Calculated properties

[PBEsol (partly with r2SCAN force constants) + T-matrix and Boltzmann transport] ZnInGaO4 (space group R3m), substitutional Fe on the Zn site (FeZn), ordered model, charge +2, 4 unpaired electrons, no free-carrier scattering, 1e20 defects/cm³ (remark: the same calculation in r2SCAN missed its lab check on dopants that give free carriers; leaves out scattering by the defect's spin or reorientation; the real, disordered material conducts heat much less well): mode-averaged phonon scattering rate at 1.5 THz due solely to defect-induced mass disorder = 0.013 ns⁻¹